PtAu (Pm-3m) | MACE-MPA-0 (machine-learned potential) | V/N: 17.0 A^3/atom
MgCdCu3Al (P6_3mc) | PBEsol+D3 (remark: doubtful: it includes the strain energy of another functional's geometry) | ΔHf: -0.17 eV/atom
Pt2Mo-type VNi2, +3.6% biaxial strain in the (001) plane | HISS | theoretical E_gap: 0.00 eV
MnCo2InN (P4/mmm), -0.8% uniaxial strain along [001] | HSE06 | theoretical E_gap: 0.00 eV